Simulation summary

PBEsol run on β-Si3N4(0001) with 6.0 NH2 and 6.0 NH per nm², band of the rock of NH2 bonded to Si (2 modes per cell) at the reacting site before the step N-H* + SiMe2(NMe2)2 → N-SiMe2(NMe2)* + HNMe2, 1.5 nm² cell (remark: not checked against measurements; less sure, as it couples to atoms that were held; rough, from few k-points) finished: per-cell infrared absorption intensity summed over x and y in the surface plane = 300 km/mol
PBEsol run on α-cristobalite SiO2(101) with 4.9 NH2 per nm², band of the torsion of CH3 bonded to N (one mode per cell) at the reacting site after the step N-H* + Hf(NEtMe)4 → N-Hf(NEtMe)3* + HNEtMe, 1.6 nm² cell (remark: not checked against measurements; one of several forms of this termination; the product may have lower forms) finished: out-of-plane IR intensity per cell = 0.0 km/mol
r²SCAN+rVV10 run on otherwise pristine 2×1-reconstructed silicon (001) surface, band of the bend of SiH bonded to Ge and two Si (mixed with the bend of SiH bonded to three Si; the higher in wavenumber of 2 such; one mode per cell) at the reacting site after the step SiH2* → SiH* + H* (bridging neighbouring atoms of two dimers in one row (Si and Ge)), 2.4 nm² surface cell (remark: not checked against measurements; this method's intensities are noisy on Si and Ge, and weak ones by twofold or more; the product may have lower forms) finished: out-of-plane IR intensity per cell = 0.1 km/mol
rev-vdW-DF2 run on OH/H-terminated Ge(100)-(2×1) (one of each per dimer, all OH on the same side of the dimer row), band of the bend of OH bonded to Ge (2 modes per cell) at the reacting site before the step O-H* + Hf(NMe2)4 → O-Hf(NMe2)3* + HNMe2, 1.3 nm² surface cell (remark: not checked against measurements) finished: out-of-plane IR intensity per cell = 57 km/mol
r²SCAN+rVV10 run on adsorbate-free α-Al2O3(0001), band of the rock of CH3 bonded to N (mixed with the antisymmetric deformation of CH3 bonded to N; the highest in wavenumber of 3 such; one mode per cell) at the reacting site after the step SiMe3(NMe2) → SiMe3* + NMe2*, 1.4 nm² surface cell (remark: not checked against measurements; the product may have lower forms) finished: out-of-plane IR intensity per cell = 21 km/mol